Computed values

bare (110) face of tungsten, reaction Hf(NMe2)4 → Hf(NMe2)3* + NMe2* (Hf(NMe2)4 = tetrakis(dimethylamido)hafnium) at a full inhibitor layer of (dimethylamino)dimethyl(octyl)silane (bound by SiMe2(nOct)(NMe2) → SiC11H26N* + CH3*; 1.3 per nm²), at a gas pressure of 10 Pa, in a 1.48 nm² simulation cell; transition-state theory on r2SCAN+rVV10 (remark: not checked against measurements; an unconfirmed saddle; the inhibitors move aside, over an unknown barrier; with estimated vibrations); log10 of the prefactor of the reaction from the adsorbed state in s⁻¹ (250 °C) 8.2; log10 of the rate constant of the reaction from the adsorbed state in s⁻¹ (250 °C) -10.0
bare (111) face of copper, reaction HfCp2Me2 → HfC11H13* + CH3* (HfCp2Me2 = bis(cyclopentadienyl)dimethylhafnium) at a full inhibitor layer of butanethiol (bound by BuSH → C4H9S* + ½ H2; 6.1 per nm²), less one molecule per cell,, at a gas pressure of 10 Pa, in a 1.48 nm² simulation cell; transition-state theory on r2SCAN+rVV10 (remark: not checked against measurements; a surface atom is drawn up, over an unknown barrier; from a constrained structure, not a true saddle; the inhibitors move aside, over an unknown barrier; with estimated vibrations); log10 of the prefactor of the reaction from the adsorbed state in s⁻¹ (250 °C) 12.0; log10 of the rate constant of the reaction from the adsorbed state in s⁻¹ (250 °C) -40.7